DFT results

With HSE, we obtain for ordered Sn<sub>0.25</sub>Si<sub>0.25</sub>Ge<sub>0.5</sub> (space group Pm, No. 6) a ΔH<sub>mix</sub> relative to SnGe<sub>3</sub> (R3m) and SnSi<sub>3</sub> (R3m) of 1.820 meV per atom.